formula, symmetry, case, theory, total magnetic moment per cell [μB]
strontium tantalum oxide Sr2Ta2O7, "C2/m, No. 12", "O-site Cl (3-fold site), site fraction 1/21", DFT-r2SCAN, 1